First-principles data

the reaction CH3CH2C* → CH3CHC* + H* on Si-terminated HfSi(210) (axes b < c < a)
functional: optB88-vdW//rev-vdW-DF2
remark: the same calculation in rev-vdW-DF2 missed its lab check
activation barrier from the adsorbed reactant: 0.58 eV

(101) α-cristobalite SiO2 bearing 4.9 NH2 groups per nm², etch step (*O)2Si(OH)2 + H2O(g) + H2O(g) → (*O)Si(OH)3 + *OH + H2O(g) (H2O breaking the Si-O back bond, with a second H2O as the proton's relay; once the site has reacted with 1 H2O), cell area 1.63 nm²
functional: HSE06-D3(BJ)//r²SCAN+rVV10 with a CCSD(T) cluster correction
remark: not checked against measurements; the surface is metastable, as it has a lower form
co-adsorption energy of both molecules before reaction (negative if bound): -1.02 eV
reaction energy (from the separated reactants to the separated products): 0.17 eV
reaction energy (from the separated reactants to the adsorbed products, before desorption): -0.51 eV

bare Cu(111), surface Cu atom (bonded to 9 Cu, and to N of the adsorbate; 0.1 Å above the adsorbate-free surface's top heavy atom; one of 2 alike) beside the adsorbed product of the step N2H4 → NHNH2* + H* (N2H4 dissociates at a bond to H), coverage 1.14 per nm²
functional: RPBE ΔSCF on r²SCAN+rVV10 geometries
remark: the product may have lower forms
core-level Cu 2p3/2 binding energy (from the Fermi level, calibrated to one measured line): 932.56 eV
core-level Cu 2p3/2 binding-energy shift (relative to the substrate's own line): -0.26 eV

B/Rh(100) adlayer system with atomic B, supercell area of 1.16 nm²
functional: rev-vdW-DF2
remark: the surface itself rearranges; may be far too high, as forms that rebuild the surface were set aside; the thin slab's top layer has slid
work function (16.3 per nm²): 5.68 eV
mean Bader charge per adsorbate (16.3 per nm²): 0.18 e
work function (19.8 per nm²): 5.62 eV
mean Bader charge per adsorbate (19.8 per nm²): 0.16 e
work function (20.7 per nm²): 5.61 eV
mean Bader charge per adsorbate (20.7 per nm²): 0.15 e

a Si vacancy near the interface of HfSiO4 on Si(001), 8.6 Å into the Si from interface 1, the upper (001) face of Si against HfSiO4, at a site bonded to 4 Si
functional: TASK
remark: one site in one model; shallow levels aren't counted; the defect moves or rebonds away from this site
stable charge with the Fermi level at the VBM of Si: 0.00 e
stable charge with the Fermi level at the CBM of Si: -2 e

α-GaN, complex of oxygen replacing nitrogen and a nitrogen vacancy, N↑ − N↓ equivalent to 0 μB at q = +2 and 1 μB at q = +1, higher-lying local minimum at q = +2
functional: HISS
remark: the pair isn't bound at some charges; such values missed their lab check
relaxation energy (charge +2, from the geometry of charge +1): 0.85 eV
Huang Rhys factor (charge +2, from the geometry of charge +1): 27
effective phonon energy (charge +2, along the +2/+1 configuration coordinate): 28 meV
relaxation energy (charge +1, from the geometry of charge +2): 0.79 eV
Huang Rhys factor (charge +1, from the geometry of charge +2): 25
effective phonon energy (charge +1, along the +2/+1 configuration coordinate): 28 meV

bare CoSi2(111), ending in a Si-Co-Si trilayer, ordered monolayer of the carboxylic acid C9H18O2 (R-COOH → RCOO* + ½ H2, R = octyl)
functional: optB88-vdW on rev-vdW-DF2 geometries
remark: not checked against measurements; a small difference, which magnifies errors; at one density or more, includes a rearrangement of the surface
reaction energy per added molecule (on going from 4.10 to 5.47 per nm², negative if favourable): 1.3 eV

elementary step AlH(CH3)* + * → Al(CH3)* + H* on Ni2Al3(10-11) with Al termination
functional: r²SCAN+rVV10//rev-vdW-DF2
remark: the same calculation in rev-vdW-DF2 missed its lab check
activation barrier from the adsorbed reactant: 0.27 eV

Mo-segregated Cu(111)/wz-AlN(000-1) coincidence interface, N-terminated, area per solute 0.72 nm², supercell with 13:9 surface cells, rotation angle 13.9°, in-plane strains in AlN of -2.2% and -2.2%
functional: RPBE
remark: the same calculation in r2SCAN missed its lab check; an idealized interface, with no sites tried inside the AlN; the cell's two interfaces act on each other across the thin layer; the fracture surfaces are metastable; the conductor would break within itself first; includes a transfer of charge that parted faces wouldn't have
Rice-Wang change in the work of separation per solute atom (negative if embrittling) (solute on the AlN fracture surface): -3.44 eV

GeSe2 in non-crystalline form, reaction Ge-Se + H2S → Ge-SH + H-Se of one molecule with one Ge-Se bond, activated complex for one scissile bond (2.4 Å, chosen for a low TS), attacked Ge center bound to 4 Se, leaving-group Se to 2 Ge at 81° to the scissile bond
functional: r²SCAN+rVV10
remark: a learned potential made the glass
Bader charge of the attacked Ge: 1.03 e
Bader charge of the leaving Se: -0.60 e
Bader charge of the molecule's S: -0.12 e
Bader charge of the transferred H: 0.19 e

monoclinic (P21/c) HfO2 with Al on 6.25% of the cation sites, Gd on 6.25% of the cation sites and compensating vacancies on 3.12% of the O sites, stress-free, one quasi-random Hf28Al2Gd2O62 cell
functional: GGA-PBEsol
mean static permittivity (at fixed strain): 18.4
lowest principal static permittivity (at fixed strain): 16.4
middle principal static permittivity (at fixed strain): 18.6
highest principal static permittivity (at fixed strain): 20.2

perovskite BaTiO3 with 6 Ca for Ba and 6 Hf for Ti in 8 formula units, one quasi-random cell, stress-free, space group Cc
functional: GGA-PBEsol
remark: not checked against measurements
highest zone-center optical phonon (40-atom cell, no LO-TO splitting): 809 cm-1

interstitial O atom near the interface of a GeO2 layer on Ge(001), 1.2 Å into Ge from interface 1, 2 Ge bonds at q = 0, 2 Ge bonds at q = -2
functional: HSE06
remark: one site in one model; the defect moves or rebonds away from this site
net spin moment (charge state -2): 0.00 μB
length of the O atom's shortest bond, to Ge (charge state -2): 1.748 Å
intrinsic atomic orbital (IAO) charge of the O atom (charge state -2): -0.84 e

substitutional N on an O site near the amorphous HfO2/amorphous InGa3Zn2O8 interface, 0.6 Å from interface 1 in a-InGa3Zn2O8, coordinated by 1 Ga, 1 Hf and 1 Zn
functional: HISS
remark: one site in one model; a metastable level in HSE06; the glass itself may hold the carrier; the same calculation in HSE06 missed its lab check
transition level above valence band of amorphous InGa3Zn2O8 (0/-1): 3.11 eV

RuF2* + H* → RuF* + HF* on RuAl(110) (Al/Ru termination)
functional: r²SCAN+rVV10//rev-vdW-DF2
remark: this method puts whole depositions too far uphill; the slab's lower magnetic state isn't used
reaction energy (each species adsorbed separately): 1.35 eV

clean AlAs(110) surface, neutral In atom on Al's site, 1.36 nm² supercell
functional: r²SCAN+rVV10
Bader charge of the In atom (in the top atomic layer): 0.77 e
Bader charge of the In atom (in the second atomic layer): 0.80 e
Bader charge of the In atom (in the third atomic layer): 0.81 e
Bader charge of the In atom (in the fourth atomic layer): 0.84 e
Bader charge of the In atom (in the sixth atomic layer): 0.84 e